DFT results

| Crystal | System | Theory | Remark | Result |
|---|---|---|---|---|
| free-standing (110) slab of polar orthorhombic (Pca21) HfO2 with 8 cation layers | polar axis c, with 3 × (O replaced by NH) on each face per 36 Å² cell | r²SCAN+rVV10 | not checked against measurements | ratio of mid-film to bulk polar displacement along the bulk polar direction 83 %; absolute in-plane polar displacement of the cations with respect to the anions at mid-film 0.239 Å; magnitude of the out-of-plane cation–anion polar displacement at the film center 0.000 Å |
| free-standing (001) slab of polar orthorhombic (Pca21) ZrO2 with 6 cation layers | polar axis c, 1×2 cell, with 1 × (OH⁻ added on the positive face and H⁺ added on the negative face) per 53 Å² cell | r²SCAN+rVV10 | not checked against measurements | ratio of mid-film to bulk polar displacement along the bulk polar direction 57 %; absolute in-plane polar displacement of the cations with respect to the anions at mid-film 0.006 Å; relative cation–anion displacement at the centre of the film (positive for cations shifted towards the positive surface) 0.166 Å |
| free-standing (111) slab of polar orthorhombic (Pca21) Hf0.5Zr0.5O2 with 3 cation layers | polar axis c, Hf and Zr in alternate planes, in-plane lattice relaxed, with areas as cut, bare | r²SCAN+rVV10 | not checked against measurements | ratio of mid-film to bulk polar displacement along the bulk polar direction 69 %; absolute in-plane polar displacement of the cations with respect to the anions at mid-film 0.197 Å; relative cation–anion displacement at the centre of the film (positive for cations shifted towards the positive surface) 0.065 Å |
| a free-standing (11-20) film of 10 cation layers cut from wurtzite (P63mc) ZnO | with 1 × (3 O replaced by 2 N) on each face per 29 Å² cell | r²SCAN+rVV10 | not checked against measurements | ratio of mid-film to bulk polar displacement along the bulk polar direction 101 %; absolute in-plane polar displacement of the cations with respect to the anions at mid-film 0.628 Å; magnitude of the out-of-plane cation–anion polar displacement at the film center 0.000 Å |
| substrate-free film of 10 cation layers cut parallel to (11-20) from a wurtzite-type GaN crystal (P63mc) | with 4 H2O taken up on each face per 29 Å² cell | r²SCAN+rVV10 | not checked against measurements | ratio of mid-film to bulk polar displacement along the bulk polar direction 100 %; absolute in-plane polar displacement of the cations with respect to the anions at mid-film 0.641 Å; magnitude of the out-of-plane cation–anion polar displacement at the film center 0.000 Å |